Crystal; Symmetry; Case; Theory; Result; experiment
zincblende ZnS; F-43m, no. 216; -; PBE0@PBE; theoretical bandgap 3.9 eV; band gap 3.7 eV (zincblende, 300 K)
GeSi3; Pm; -4.5% biaxial strain in the (001) plane; GFN1-xTB (tight binding); V/N 21 Å3/atom; -
Ru₄C₃Si; R3, no. 146; -; PET-OMat-S (machine-learned potential); "elastic stiffness c44 30.81 GPa; polycrystalline Poisson's ratio ν (Hill average) 0.372; longitudinal acoustic velocity (polycrystalline average) 4.852 km/s; transverse elastic wave velocity in the polycrystal 2.189 km/s; Θ_D (elastic) 321.6 K"; -
ordered Ge₀.₅Si₀.₅O₂; C222₁, no. 20; uniaxial strain ε = -1% along [001]; GGA-PBEsol; "unit cell dimension a 7.049 Å; unit cell dimension b 7.052 Å; unit-cell parameter c 6.927 Å; mass density 3.177 g cm⁻³; average nearest-neighbor distance 1.660 Å; minimum first-shell coordination distance d_min of Ge 1.759 Å"; -